Computed values

GGA-PBE predicts that NbSi<sub>4</sub>TiV<sub>2</sub> in Pmmm has a calculated bandgap energy of 0.0 eV.